Computed values

According to DFT (r2SCAN), Sc<sub>3</sub>Mg<sub>2</sub>Pd<sub>2</sub> (C2/m) has an unscreened Drude ħω_p of 3.13 eV, a smallest principal Drude plasma energy ħω_p of 2.62 eV, a lowest plasmon frequency of 11.36 eV, a quasi-static Q<sub>LSPR</sub> (−ε<sub>1</sub>/ε<sub>2</sub>) at 633 nm of 0.27, an absorptance averaged over the solar spectrum in the opaque limit of 40 % and a T<sub>vis</sub> of a 10 nm film of 32 %.
At the DFT (r2SCAN) level, MgAg5 (C2/m) shows a ratio of absorption cross-section to particle volume for a small sphere suspended in water at wavelengths of 400 to 700 nm of 42 μm²/μm³ and a ratio of absorption cross-section to particle volume for a small sphere suspended in water at wavelengths of 700 to 1350 nm of 0.60 μm²/μm³.
At the DFT (r2SCAN) level, Pd6CuSb (P4/mmm) shows an atomic volume of 15.2 Å3/atom.
According to DFT (r2SCAN), Mo<sub>3</sub>Mn<sub>3</sub>N (Fd-3m) has a net magnetic moment μ of 0.35 μB/atom.
At the r²SCAN+U level, Fe2O3 (Ia-3) shows a bulk-to-shear modulus ratio of 2.42, a longitudinal acoustic velocity of 7.85 km/s, a transverse wave speed c<sub>T</sub> of 4.05 km/s, a Debye-averaged speed of sound of 4.53 km/s, a Debye temperature of 617 K and a minimum lattice thermal conductivity of 1.9 W/m·K. When Fe2O3 (R-3c) is measured, the longitudinal speed of sound is 7.91 km/s (298 K), the transverse speed of sound is 4.16 km/s (298 K) and the Debye temperature is 660 K (calorimetric, low-temperature limit).
At the DFT (r2SCAN) level, HfTiInN (P-3m1) shows a Hf 5d partial density of states at the Fermi level per eV per Hf atom of 0.40, a Ti 3d partial density of states at the Fermi level per eV per Ti atom of 1.01, an In 5s partial density of states at the Fermi level per eV per In atom of 0.013, an In 5p partial density of states at the Fermi level per eV per In atom of 0.13 and a N 2p partial density of states at the Fermi level per eV per N atom of 0.041.
At the DFT (r2SCAN) level, LiCe<sub>2</sub>In<sub>3</sub> (P6<sub>3</sub>/mmc) shows a minimum lithium–indium bond distance d<sub>min</sub> of 2.92 angstrom and a distance between nearest cerium atoms of 3.07 angstrom.
According to DFT (r2SCAN), Ir<sub>2</sub>NiGe (Fmmm) has a bulk modulus B<sub>0</sub> of 266 GPa.
At the r²SCAN+rVV10 level, C<sub>2</sub>H<sub>10</sub>Cl<sub>4</sub>N<sub>2</sub>Zn (P2<sub>1</sub>2<sub>1</sub>2<sub>1</sub>) shows a Bader partial charge averaged over N sites of -1.13 e, a Bader partial charge averaged over H sites of 0.33 e, a Bader partial charge averaged over Zn sites of 1.16 e, a Bader partial charge averaged over C sites of 0.30 e and a Bader partial charge averaged over Cl sites of -0.69 e.
At the r²SCAN shifted to the HSE06 gap+SOC level, Ca<sub>2</sub>MgBiSb (Cmc2<sub>1</sub>) shows a calculated optical absorption onset relative to E<sub>g</sub> of 0.95 eV, a photon energy hν at the 10 per micron onset of direct absorption of 2.04 eV, a 589 nm absorption coefficient due to k-conserving transitions of 12 per μm and a theoretical maximum power conversion efficiency of a 0.5 μm thick solar cell from direct absorption of 5.2 %.
According to DFT (r2SCAN), La<sub>2</sub>IrSi (P2<sub>1</sub>/m) has an imaginary dielectric function ε<sub>2</sub> (interband only) at 3 eV of 14 and an imaginary dielectric function ε<sub>2</sub> (interband only) at 5 eV of 8.6.
According to r²SCAN+rVV10, La<sub>5</sub>SbS<sub>4</sub> (Immm) has an average interband dielectric loss factor ε″ over the 800–2500 nm band of 8.1.